Crystal	Symmetry	System	Functional	Remark	Result
F⁻-mediated splitting of Hf(OH)3-OHf(OH)3 (HfO2 model cluster) at its Hf–O bond under aqueous conditions	-	pathway with the entering group first bound to the metal, at 1 M etchant with 3 more explicit waters	B3LYP-D4/C-PCM	this method missed its lab check; the metal has fewer neighbors than in many solids, so may react far more easily than its film; the metal may hold too few waters; ωB97M-V's barriers on metals are below measured ones; forms with a further bridge, which can be much lower, were left out	free-energy increase ΔG at 25 °C between the two states identified by ωB97M-V as setting the barrier 43.2 kJ mol⁻¹
hydroxylated monoclinic ZrO2(-111), with 4.5 bridging OH per nm², carrying the product of O-H* + Ru(tmm)(CO)3 → O-Ru(CO)3(tmm·H)*	-	reaction Ru(CO)3(tmm·H)* + H2 → RuH(CO)3* + tmm·H2, at a gas pressure of 10 Pa, in a 1.33 nm² simulation cell	transition-state theory on r²SCAN+rVV10	not checked against measurements; with estimated vibrations	log10 of the net rate per site in s⁻¹ at 150 °C, ignoring competing reactions -10.3; log10 of the net rate per site in s⁻¹ at 250 °C, ignoring competing reactions -7.9; log10 of the net rate per site in s⁻¹ at 350 °C, ignoring competing reactions -6.2; log10 of the net rate per site in s⁻¹ at 450 °C, ignoring competing reactions -5.0
aqueous conversion of [Sc(H2PO4)(H2O)5]²⁺ (octahedral, singlet, ligand bound by 1 phosphoryl O, protonated at phosphoryl O ×2) to [Sc(H2PO4)(H2O)7]²⁺ (dodecahedral, singlet, ligand bound by 1 phosphoryl O, protonated at phosphoryl O ×2)	-	balanced by liquid water; ligand, in any protonation state: phosphate	PBE0-D3(BJ)/SMD//B3LYP-D4 with no outer waters	not checked against measurements	standard ΔG at 25 °C 31.7 kJ mol⁻¹
WOF4* + Zn* -> WOF3* + ZnF* on W (110)	-	-	harmonic transition-state theory on rev-vdW-DF2	this method missed its lab check on barriers; only an estimate, as no saddle converged	base-10 logarithm of the per-site reverse rate constant in s⁻¹ at 300 °C and unit coverages 8.4
gaseous Te(vinyl)	-	name: vinyltellurium	r²SCAN-D4//ωB97X-D3(BJ)	not checked against measurements	vertical ionisation energy (VIE) 8.20 eV; adiabatic IP 8.18 eV; vertical EA 1.84 eV; electron affinity (adiabatic) 1.91 eV; vertical photodetachment energy of the anion 1.90 eV
cobalt at the coincidence-site-lattice interface between ruthenium (0001) and titanium (0001)	-	one solute per 1.01 nm² of interface, lattice-matched at 16:13 surface cells with a 13.9° twist, mismatch strain of 2.2% and 2.2% taken up by Ti	GGA-PBEsol	the same calculation in r2SCAN missed its lab check; an idealized interface, with no sites tried inside the Ti; the conductor would break within itself first	change in Griffith work of interfacial separation per solute atom (Rice-Wang, negative if embrittling), solute on the titanium fracture surface 0.32 eV
an N dangling bond (backed by two Si) near the interface of nitrided SiO2 on Si(001)	-	1.9 Å into the amorphous SiO2 from interface 2, total charge 0, reaction: N-H + H′2 → N-H′ + HH′	r²SCAN + transition-state theory with a kT/h prefactor	one path at one site in one model; the same calculation in HSE06 missed its lab check	log10 of the ZPE-corrected forward rate constant in s⁻¹ at 125 °C -31.8; log10 of the ZPE-corrected forward rate constant in s⁻¹ at 400 °C -13.3; log10 of the ZPE-corrected reverse rate constant in s⁻¹ at 125 °C -31.8; log10 of the ZPE-corrected reverse rate constant in s⁻¹ at 400 °C -13.3
Au4Lu	I4/m, tetragonal	r²SCAN geometry	GGA-PBEsol	-	G/A (ballistic) across (001) 0.447 ×10¹⁵ S/m²; G/A (ballistic) across (100) 0.439 ×10¹⁵ S/m²; G/A (ballistic) across (110) 0.447 ×10¹⁵ S/m²; G/A (ballistic) across (101) 0.470 ×10¹⁵ S/m²; G/A (ballistic) across (111) 0.476 ×10¹⁵ S/m²
amorphous InGaZnO4 network	-	reaction In-O + H2O → In-OH + H-O of one molecule with one In-O bond, one representative scissile bond (2.19 Å), attacked In centre bound to 6 O, leaving-group O bound to 4 In at 108°, 112° and 139° to the scissile bond	PBE0-D3(BJ) on r²SCAN+rVV10 geometries	a learned potential made the glass; the attacked bond doesn't fully break	computed zone-centre energy gap of the cell at the reaction's saddle point 3.46 eV; computed Γ-point electronic gap of the cell in the reaction's final state 3.49 eV
amorphous In-Ga-Zn oxide (In:Ga:Zn = 3:1:1)	-	O atom (bonded to 3 In; 2.98 Å from the defect) at interstitial H (charge -1; as a hydroxyl; nearest metals In at 2.6 Å, In at 2.6 Å, In at 3.2 Å, Ga at 3.3 Å and Zn at 3.7 Å)	r2SCAN meta-GGA	not checked against measurements; a learned potential made the glass; metals trap two of the electrons, and in HSE06 such forms are almost never as stable as charge +1; without the cell's charged background, about 0.2 eV higher per unit of positive charge; with the core hole its sign may differ	initial-state contribution to the O 1s binding energy shift from the average over O atoms in the defect-free film -0.39 eV; initial-state oxygen 1s core-electron binding energy minus that of the same atom without the defect 0.05 eV
B2Zr	P6/mmm, hexagonal	molybdenum diffusion via vacancies, on the Zr sublattice, in a pair with one Zr vacancy	HSE06 on r²SCAN geometries	a hybrid on so coarse a k-mesh is unreliable in a metal	Mo magnetic moment at the saddle point 1.53 μ_B
bare TiN(100)	-	H2O adsorbed on a full inhibitor layer of butanethiol (bound by BuSH → C4H9S* + ½ H2; 5.6 per nm²), 1.78 nm² cell	transition-state theory on optB88-vdW//r²SCAN+rVV10	r2SCAN+rVV10 missed its lab check on layers' densities and losses; includes a rearrangement of the surface	Arrhenius activation energy for molecular desorption (250 °C) 0.57 eV; log10 of the rate coefficient for molecular desorption in s⁻¹ at 150 °C 10.3; log10 of the rate coefficient for molecular desorption in s⁻¹ at 250 °C 11.6; log10 of the rate coefficient for molecular desorption in s⁻¹ at 350 °C 12.5; log10 of the rate coefficient for molecular desorption in s⁻¹ at 450 °C 13.1
the gas-phase dissociative electron attachment e⁻ + IrCl3(NH2) → IrCl2(NH2)⁻ + Cl	-	-	PBE0-D3(BJ)//ωB97X-D3(BJ)	not checked against measurements	E_th (thermochemical, 0 K) 0.20 eV
β-Si3N4(0001) with 6.0 Si-H and 6.0 NH per nm²	-	surface N atom (bonded to 3 Si; 1.6 Å below the surface's top heavy atom; one of 12 alike)	r²SCAN on r²SCAN+rVV10 geometries	-	ground-state partial charge on N from Bader analysis -2.32 e; Q_Bader of N (final state, incl. core-hole charge) -1.73 e; range (max − min) of N 1s shifts over like atoms in the initial-state approximation 0.05 eV
gaseous BMe(OMe)2	-	name: dimethoxy(methyl)borane	ωB97X-D3(BJ)	-	ZPE 3.474 eV
Ta impurity at the hcp Ru (10-12)[1-210] symmetric tilt GB	-	dopant on Ru site, 5.84 dopant atoms/nm²	PBEsol + Landauer transport	the same calculation in r2SCAN missed its lab check on pure metals' clean boundaries; may not be converged	excess specific resistance relative to the clean boundary 0.072 fΩ m²; RA 0.616 fΩ m²; ⟨R⟩, average electron reflection probability 51.6 %; specific Landauer conductance (per unit area) 0.8374 ×10¹⁵ S/m²